First-principles data

r2SCAN+U predicts that Ba4Mn3O7(BO3) in Amm2, #38 has a rms displacement at 298 K (B, a) of 0.077 Å, a rms displacement at 298 K (B, b) of 0.146 Å, a rms displacement at 298 K (B, c) of 0.073 Å, a rms displacement at 298 K (O, a) of 0.091 Å, a rms displacement at 298 K (O, b) of 0.129 Å and a rms displacement at 298 K (O, c) of 0.110 Å.

r2SCAN meta-GGA predicts that Ba2Sr2Y2Cu6O13 in Fmm2, #42 has a rms displacement at 298 K (Y, a) of 0.066 Å, a rms displacement at 298 K (Y, b) of 0.069 Å, a rms displacement at 298 K (Y, c) of 0.077 Å, a rms displacement at 298 K (Cu, a) of 0.074 Å, a rms displacement at 298 K (Cu, b) of 0.070 Å and a rms displacement at 298 K (Cu, c) of 0.091 Å.

r2SCAN+U gives CrWO3 in P21/c, #14 a rms displacement at 298 K (Cr, a) of 0.064 Å, a rms displacement at 298 K (Cr, b) of 0.056 Å, a rms displacement at 298 K (Cr, c) of 0.065 Å, a rms displacement at 298 K (W, a) of 0.057 Å, a rms displacement at 298 K (W, b) of 0.053 Å and a rms displacement at 298 K (W, c) of 0.057 Å.

r2SCAN+rVV10 gives PbInBr3 in P21/m, #11 a rms displacement at 298 K (Br, a) of 0.193 Å, a rms displacement at 298 K (Br, b) of 0.171 Å and a rms displacement at 298 K (Br, c) of 0.196 Å.

r2SCAN+rVV10 gives Ba2HOBr in P3m1, #156 a rms displacement at 298 K (Br, c) of 0.114 Å and a rms displacement at 298 K (Br, perpendicular to c) of 0.135 Å.

r2SCAN+U predicts that LiMnFeO4 in Imma, #74 has a rms displacement at 298 K (Li, a) of 0.093 Å, a rms displacement at 298 K (Li, b) of 0.116 Å, a rms displacement at 298 K (Li, c) of 0.100 Å, a rms displacement at 298 K (Mn, a) of 0.054 Å, a rms displacement at 298 K (Mn, b) of 0.063 Å and a rms displacement at 298 K (Mn, c) of 0.057 Å.

r2SCAN meta-GGA gives Sr6Cr9O2S22 in R-3, #148 a rms displacement at 298 K (Sr, c) of 0.115 Å, a rms displacement at 298 K (Sr, perpendicular to c) of 0.146 Å, a rms displacement at 298 K (Cr, c) of 0.107 Å, a rms displacement at 298 K (Cr, perpendicular to c) of 0.099 Å, a rms displacement at 298 K (O, c) of 0.101 Å and a rms displacement at 298 K (O, perpendicular to c) of 0.130 Å.

r2SCAN+rVV10 predicts that RbAuI3 in C2/m, #12 has a rms displacement at 298 K (Rb, a) of 0.207 Å, a rms displacement at 298 K (Rb, b) of 0.249 Å, a rms displacement at 298 K (Rb, c) of 0.225 Å, a rms displacement at 298 K (Au, a) of 0.152 Å, a rms displacement at 298 K (Au, b) of 0.161 Å and a rms displacement at 298 K (Au, c) of 0.160 Å.

r2SCAN+rVV10 predicts that nevskite (BiSe) has a rms displacement at 298 K (Bi, c) of 0.143 Å, a rms displacement at 298 K (Bi, perpendicular to c) of 0.114 Å, a rms displacement at 298 K (Se, c) of 0.117 Å and a rms displacement at 298 K (Se, perpendicular to c) of 0.101 Å.

r2SCAN+rVV10 gives BaSr2Te3 in P-3m1, #164 a rms displacement at 298 K (Ba, c) of 0.110 Å, a rms displacement at 298 K (Ba, perpendicular to c) of 0.106 Å, a rms displacement at 298 K (Sr, c) of 0.110 Å, a rms displacement at 298 K (Sr, perpendicular to c) of 0.109 Å, a rms displacement at 298 K (Te, c) of 0.107 Å and a rms displacement at 298 K (Te, perpendicular to c) of 0.106 Å.

r2SCAN+U gives CsVOF3 in Pbam, #55 a rms displacement at 298 K (O, a) of 0.119 Å, a rms displacement at 298 K (O, b) of 0.169 Å, a rms displacement at 298 K (O, c) of 0.172 Å, a rms displacement at 298 K (F, a) of 0.141 Å, a rms displacement at 298 K (F, b) of 0.149 Å and a rms displacement at 298 K (F, c) of 0.126 Å.

r2SCAN meta-GGA predicts that PbTaF7 in P21/m, #11 has a rms displacement at 298 K (Pb, a) of 0.120 Å, a rms displacement at 298 K (Pb, b) of 0.123 Å, a rms displacement at 298 K (Pb, c) of 0.112 Å, a rms displacement at 298 K (Ta, a) of 0.085 Å, a rms displacement at 298 K (Ta, b) of 0.091 Å and a rms displacement at 298 K (Ta, c) of 0.097 Å.

r2SCAN meta-GGA gives SmOF in R-3m a rms displacement at 298 K (Sm, c) of 0.064 Å, a rms displacement at 298 K (Sm, perpendicular to c) of 0.063 Å, a rms displacement at 298 K (O, c) of 0.076 Å, a rms displacement at 298 K (O, perpendicular to c) of 0.073 Å, a rms displacement at 298 K (F, c) of 0.085 Å and a rms displacement at 298 K (F, perpendicular to c) of 0.089 Å.

r2SCAN meta-GGA predicts that TlBS3 in P21/c, #14 has a rms displacement at 298 K (S, a) of 0.147 Å, a rms displacement at 298 K (S, b) of 0.147 Å and a rms displacement at 298 K (S, c) of 0.124 Å.

r2SCAN+U gives BaSrMnO4 in I4mm, #107 a rms displacement at 298 K (Ba, c) of 0.064 Å, a rms displacement at 298 K (Ba, perpendicular to c) of 0.068 Å, a rms displacement at 298 K (Sr, c) of 0.072 Å, a rms displacement at 298 K (Sr, perpendicular to c) of 0.076 Å, a rms displacement at 298 K (Mn, c) of 0.057 Å and a rms displacement at 298 K (Mn, perpendicular to c) of 0.056 Å.

r2SCAN+U predicts that Ca3CoScO6 in R-3c, #167 has a rms displacement at 298 K (Ca, c) of 0.071 Å, a rms displacement at 298 K (Ca, perpendicular to c) of 0.072 Å, a rms displacement at 298 K (Co, c) of 0.049 Å, a rms displacement at 298 K (Co, perpendicular to c) of 0.054 Å, a rms displacement at 298 K (Sc, c) of 0.055 Å and a rms displacement at 298 K (Sc, perpendicular to c) of 0.062 Å.